| Formula | Space group | Case | Functional | Remark | Result |
|---|---|---|---|---|---|
| Li$_2$SrSiS$_4$ | #121 | - | PET-MAD-S 1.6 (machine-learned potential) | - | Voigt–Reuss–Hill shear modulus 26.76 GPa; polycrystalline Young's modulus (Hill) 67.43 GPa; c$_{11}$ 91.52 GPa; c$_{12}$ 26.69 GPa; c$_{13}$ 32.49 GPa; c$_{33}$ 60.58 GPa |
| YRhSe | F-43m | - | SevenNet-0 (machine-learned potential) | - | Voigt–Reuss–Hill shear modulus 13.07 GPa; polycrystalline Young's modulus (Hill) 37.60 GPa; c$_{11}$ 121.3 GPa; c$_{12}$ 90.84 GPa; c$_{44}$ 11.81 GPa; polycrystalline Poisson's ratio ν (Hill average) 0.438 |
| CaMg$_5$As$_4$ (calcium magnesium arsenide) | #164 | -4.5% biaxial strain in (10-10), no Poisson relaxation | r2SCAN meta-GGA | - | wavenumber of the lowest-lying optical phonon at the Brillouin zone centre (negative if imaginary) 77.52 cm-1 |
| BaSr$_3$Ni$_4$Si$_4$ (barium strontium nickel silicide) | #107 | - | r2SCAN meta-GGA | - | a-axis length 5.690 Å; c-axis length 18.13 Å; mass per unit volume 4.229 g/cm^3; ⟨d$_{NN}$⟩ 2.597 Å; minimum first-shell coordination distance d$_{min}$ of Ba 3.344 Å; first-shell Ba bond distance (max.) 4.030 Å |
| Ta$_2$WB$_6$ (tantalum tungsten boride) | #166 | - | PET-OMAD-S (machine-learned potential) | - | Voigt–Reuss–Hill shear modulus 170.1 GPa; polycrystalline Young's modulus (Hill) 423.4 GPa; maximum zone-centre phonon frequency ω$_{max}$ of the modelled cell 837.8 cm-1; polycrystalline Poisson's ratio ν (Hill average) 0.244; aggregate compressional wave velocity V$_P$ 6.309 km s⁻¹; polycrystalline shear wave velocity 3.668 km s⁻¹ |
| TiZnBi intermetallic | #139 | - | HSE06 hybrid DFT | - | c$_{33}$ 132.8 GPa; c$_{44}$ 44.45 GPa; polycrystalline Poisson's ratio ν (Hill average) 0.228; aggregate compressional wave velocity V$_P$ 3.982 km s⁻¹; polycrystalline shear wave velocity 2.364 km s⁻¹; Debye temperature from elastic constants 285.4 K |
| PbCdSn$_2$Se$_4$ (lead cadmium tin selenide) | #10 | - | LAK | - | formation energy from the elements -0.47 eV atom⁻¹ |
| Au$_2$CrO$_2$ (gold chromium oxide) | #164 | ε$_{biax}$ = +1% in the (0001) plane | GGA-PBEsol | doubtful: the k-mesh, or the interpolation on it, may be too coarse | total magnetic moment per atom 0.54 μ_B/atom |
| BaHfP$_2$O$_8$ | #164 | - | GGA-PBEsol | without LO-TO splitting | maximum zone-center phonon frequency (no LO-TO splitting) 1177 cm-1 |
| Cu$_2$SnSiO$_6$ | #25 | - | PBEsol+U | not the ground state; doubtful: it relaxed to a cell whose proportions differ from the given one's by over 8% | total magnetic moment per atom 0.20 μ_B/atom |
| Cd$_3$Hg$_2$Zn$_3$S$_8$ (cadmium mercury zinc sulfide) | #156 | - | Stillinger-Weber (force field) | without LO-TO splitting | maximum zone-center phonon frequency (no LO-TO splitting) 446 cm-1 |
| LiIn$_3$Mn$_4$Sn$_4$ intermetallic | #107 | - | MACE-MPA-0 (machine-learned potential) | - | volume 21.2 Å^3/atom |